Calculated properties

* wolframite-type MgWO4 (P2/c), (001) facet, 7.4 Å thick film: PET-OMat-S (machine-learned potential) surface energy σ 1.30 J m⁻²
* tetragonal Au5Ag4Zn (P4/mmm), (101) facet, 11.4 Å thick film: SevenNet-0 (machine-learned potential) surface energy σ 0.82 J m⁻²
* monoclinic CaTa2O6 (C2/m), (010) facet, 5.7 Å thick film: DFT-PBEsol surface energy σ 1.05 J m⁻²
* rhombohedral Mo2AlC (R3m), (11-20) facet, 6.0 Å thick film: r2SCAN+SOC surface energy σ 2.60 J m⁻²
* monoclinic In6GaSn2 (C2/m), (100) facet, 12.4 Å thick film: DFT-PBEsol surface energy σ 0.53 J m⁻²
* trigonal CsHgInCl6 (P312), (11-20) facet, 13.5 Å thick film: DFT-HSE06 surface energy σ 0.07 J m⁻²
* monoclinic Sc6PAs5 (C2/m), (010) facet, 17.1 Å thick film: DFT (LDA) (remark: doubtful: it includes the strain energy of another functional's geometry) surface energy σ 1.61 J m⁻²
* MgPt2In (I4/mmm), (100) surface, 10.4 Å film: r2SCAN+rVV10 surface energy σ 1.54 J m⁻²
* Ti5Rh4Pt (P4/mmm), (101) surface, 11.4 Å film: DFT-r2SCAN surface energy σ 2.22 J m⁻²
* WPd4 (R-3m), (10-11) surface, 9.5 Å film: WC (remark: doubtful: it includes the strain energy of another functional's geometry) surface energy σ 2.24 J m⁻²
* VWGe4 (P4/mmm), (110) surface, 9.3 Å film: DFT-PBEsol surface energy σ 1.95 J m⁻²
* triclinic Mn2Fe5 (P-1), (010) facet, 10.6 Å thick film: PET-OMat-S (machine-learned potential) surface energy σ 2.59 J m⁻²
* monoclinic Ir3Se2Te4 (C2/m), (110) facet, 11.6 Å thick film: DFT-PBEsol surface energy σ 1.26 J m⁻²
* tetragonal Lu2MoO6 (I-42m), (101) facet, 11.6 Å thick film: DFT-HSE06 surface energy σ 0.83 J m⁻²
* monoclinic Ta5Pt (C2/m), (110) facet, 9.5 Å thick film: DFT-HSE06 (remark: doubtful: it includes the strain energy of another functional's geometry) surface energy σ 2.98 J m⁻²
* Pd3CuZn (Cmcm), (001) surface, 8.1 Å film: r2SCAN+SOC surface energy σ 1.61 J m⁻²
* trigonal ordered Sr0.5Ca0.5CuAs (P-3m1), (11-20) facet, 6.3 Å thick film: DFT-HSE06 surface energy σ 1.02 J m⁻²
* tetragonal Ti5TaCo4 (P4/mmm), (110) facet, 8.3 Å thick film: DFT-r2SCAN (remark: doubtful) surface energy σ 2.27 J m⁻²
* BaPt2Al2 (I4/mmm), (101) surface, 8.0 Å film: DFT-r2SCAN surface energy σ 1.03 J m⁻²
* orthorhombic Zr2TiN (Immm), (100) facet, 8.2 Å thick film: DFT-PBEsol surface energy σ 2.43 J m⁻²
* orthorhombic V3C (Cmcm), (010) facet, 12.6 Å thick film: DFT-HSE06 (remark: doubtful: it includes the strain energy of another functional's geometry) surface energy σ 3.15 J m⁻²
* tetragonal TaPd5Zn4 (P4/mmm), (110) facet, 8.0 Å thick film: HSEsol (remark: doubtful: it includes the strain energy of another functional's geometry) surface energy σ 1.86 J m⁻²
* CuInS2 (Pna21), (010) surface, 3.9 Å film: DFT-r2SCAN surface energy σ 0.46 J m⁻²
* hexagonal CaAuAl (P-62m), (10-10) facet, 6.2 Å thick film: DFT-PBEsol surface energy σ 0.98 J m⁻²